DFT-r2SCAN predicts that ZrInAl (I4_1/amd, #141) (face: (1 1 6)) has a surface energy of the lowest termination of (116) of 1.01 J/m² and a work function of the lowest termination of (116) of 4.27 eV.